formula & case & method & remark & lowest principal value of the elastic dipole (positive if it expands the crystal) (charge +2, Fermi level at the valence band top) [eV] & middle principal value of the elastic dipole (positive if it expands the crystal) (charge +2, Fermi level at the valence band top) [eV] & highest principal value of the elastic dipole (positive if it expands the crystal) (charge +2, Fermi level at the valence band top) [eV] \\
\hline
low quartz (SiO2) & C(Si)-Cu(i) associate, lowest-energy structure taken separately for each charge & r²SCAN & the supercell may bias an open shell's anisotropy; not checked against measurements & -8.5 & -5.4 & 6.3 \\